* a regular Si-O bond near the interface of amorphous HfO2 on amorphous SiO2, 1.3 Å into the amorphous SiO2 from interface 1, total charge 0, reaction: Si-O + H2 → Si-H + H-O: HISS (remark: one path at one site in one model; not checked against measurements) activation barrier in the forward direction 4.16 eV
* La-substituted polar orthorhombic ZrO₂ with La on 6.25% of cation sites and 1.56% of the O sites vacant to compensate it, (111) film, in-plane biaxial strain 0%, a single quasi-random Zr₃₀La₂O₆₃ configuration: r2SCAN+rVV10 mean Bader net atomic charge on lanthanum 2.14 e, mean Bader net atomic charge on zirconium 2.68 e, mean Bader net atomic charge on oxygen -1.35 e
* N_O substitution in the TaN(001)/amorphous Al₂O₃/TaN(001) sandwich containing 4.8 extra O per nm², N = 8.0×10¹³ cm⁻², 2.1 Å from the electrode's outermost plane at interface 1, site with 2 Al and 1 Ta bonds: PBEsol (remark: one site in one model; only its sign was checked against measurements) change in the barrier to electrons at the gate electrode (positive when the effective work function goes up) 0.03 eV
* amorphous In-Ga-Zn oxide (In:Ga:Zn = 2:1:3), O atom (bonded to 2 In and 1 Zn; to 2 In and 2 Zn without the defect; 1.34 Å from the defect) at interstitial H (charge -1; as a hydroxyl; nearest metals Zn at 2.3 Å, Zn at 2.4 Å, Zn at 2.5 Å, In at 2.5 Å and Zn at 2.7 Å): LAK on r2SCAN geometries (remark: such values missed their lab check; a learned potential made the glass; it may ionize in a larger cell; metals trap two of the electrons, and in HSE06 such forms are almost never as stable as charge +1; includes a lasting rearrangement of the glass) C_Q (e²qQ/h) of ¹⁷O 3.33 MHz
* Cu2O(100) with 5.6 bridging OH per nm² (a model of copper's native oxide), reaction O-H* + HfCpCl3 → O-HfCl3* + CpH (HfCpCl3 = trichloro(cyclopentadienyl)hafnium), 1.43 nm² cell: r2SCAN+rVV10 H–C separation at the saddle point for the bond that forms 1.35 angstrom, Hf–O separation at the saddle point for the bond that forms 2.07 angstrom, O–H separation at the saddle point for the bond that breaks 1.31 angstrom, lower bound on the imaginary frequency of the transition state 1088 1/cm
* (Al, V)-codoped t-HfO₂ (P42/nmc) with dopants on 3.12% and 3.12% of cation sites, respectively, fully relaxed, single Hf₃₀AlVO₆₄ SQS: r2SCAN+rVV10 (remark: the tetragonal cell is distorted, and is tetragonal only on average) mean Bader net atomic charge on aluminum 2.59 e, mean Bader net atomic charge on hafnium 2.74 e, mean Bader net atomic charge on vanadium 2.33 e, mean Bader net atomic charge on oxygen -1.36 e
* bare monoclinic HfO2(-111), F atom (bonded to C, and to Hf of the surface) of intact adsorbed hexafluoroacetylacetone (enol), coverage 0.76 per nm²: r2SCAN ΔSCF on r2SCAN+rVV10 geometries (remark: its lab check passed, but had no case like this; at best metastable, as a reacted form is lower) BE(F 1s) relative to E_vac of the surface prior to adsorption (single-line experimental calibration) 692.95 eV
* bare Co(0001), reaction [C4H9S]* + HfCl4 → Cl* + [C4H9S]HfCl3 at a full inhibitor layer of butanethiol (bound by BuSH → C4H9S* + ½ H2; 6.1 per nm²), less one molecule per cell,, 1.47 nm² cell: rev-vdW-DF2//r2SCAN+rVV10 (remark: not checked against measurements; from a constrained structure, not a true saddle; the products lie above the transition state; the top may be a constrained point on the way into the layer) apparent barrier (transition state vs. separated reactants) 0.41 eV
* amorphous In-Zn-O with In:Zn = 1:1, Zn atom (bonded to 4 O; 2.71 Å from the defect) at interstitial H (charge +1; as a hydroxyl; nearest metals Zn at 2.4 Å, In at 2.5 Å, Zn at 2.6 Å, In at 2.7 Å and Zn at 2.7 Å): LAK on r2SCAN geometries (remark: such values missed their lab check; a learned potential made the glass; includes a lasting rearrangement of the glass) QCC C_Q for Zn-67 -17.7 MHz
* α-cristobalite SiO2(101) with 4.9 single silanols per nm², reaction O-H* + MoOCl4 → O-MoCl4(OH)*, 1.63 nm² cell, gas at 10 Pa: transition-state theory on ωB97M-V//r2SCAN+rVV10 (remark: r2SCAN+rVV10 missed its lab check on sticking probabilities; a higher saddle may lie on the way; with estimated vibrations) log10 k_fwd (k_fwd in s⁻¹, adsorbed reactant) at 250 °C 4.4
* amorphous Ga2O3, O atom (neighbours Ga at 1.86 Å (which has 3 O), Ga at 1.89 Å (4 O), Ga at 2.05 Å (5 O); 1.7 Å from the defect) at an O vacancy (charge +1; the missing O was bonded to 3 Ga; nearest metals Ga at 1.7 Å, Ga at 1.7 Å, Ga at 1.8 Å, Ga at 3.7 Å and Ga at 3.7 Å): r2SCAN (remark: not checked against measurements; a learned potential made the glass; this form is never the stable one in HSE06) ¹⁷O a_iso -74.0 MHz, smallest-magnitude principal value of the ¹⁷O hyperfine tensor -58.0 MHz, intermediate-magnitude principal value of the ¹⁷O hyperfine tensor -59.0 MHz, ¹⁷O hyperfine tensor eigenvalue of greatest magnitude -104 MHz
* gas-phase protolysis MoO2Br2 + (CH3)2NNH2 → MoO2(CH3N(CH3)NH)Br + HBr: ωB97X-D3(BJ) entropy change of the reaction at 298 K and 1 bar -32.4 J/(mol K), ZPE correction to ΔH_rxn -11.4 kJ/mol